At the PET-OMat-S (machine-learned potential) level, the Mg-Ag-Zn compound Mg$_2$AgZn$_3$ [R$\bar{3}$m] shows a ΔE$_f$ of -0.17 eV/atom. According to PET-OMat-S (machine-learned potential), the Hf-Ti-Rh compound Hf$_2$TiRh$_3$ [P4/mmm] has a ΔE$_f$ of -0.81 eV/atom. According to PET-OMAD-S (machine-learned potential), ordered Na$_2$S$_{0.5}$Se$_{0.5}$ [R$\bar{3}$m] has a ΔE$_f$ of -1.05 eV/atom. At the DFT (LDA) level, NaCuF2 [R-3m] (remark: doubtful: it includes the strain energy of another functional's geometry) shows a ΔE$_f$ of -1.96 eV/atom. According to PET-OMAD-S (machine-learned potential), LaRu2Cu2C [P4/mmm] has a ΔE$_f$ of -0.07 eV/atom. According to hybrid DFT (HSE06), the W-Mo-Al compound WMo$_2$Al [Ama2] (remark: doubtful: it includes the strain energy of another functional's geometry) has a ΔE$_f$ of -0.18 eV/atom. According to r2SCAN+rVV10, ordered Mg$_{0.2}$Hg$_{0.8}$S [R3m] has a ΔE$_f$ of -0.54 eV/atom. According to PBEsol+D3(BJ), In$_3$GaS$_3$Se$_3$ [R3] has a ΔE$_f$ of -0.56 eV/atom. At the DFT (PBEsol) level, the magnesium platinum silicide MgPt$_2$Si [I4/mmm] shows a ΔE$_f$ of -0.61 eV/atom. According to DFT (PBEsol), the barium gold arsenide Ba$_2$AuAs [R$\bar{3}$m] has a ΔE$_f$ of -0.86 eV/atom. At the DFT (r2SCAN) level, the calcium tin arsenide Ca$_4$SnAs [P4/mmm] shows a ΔE$_f$ of -0.92 eV/atom. At the DFT (PBEsol) level, Li2CdSiSe4 [I-42m] shows a ΔE$_f$ of -0.80 eV/atom.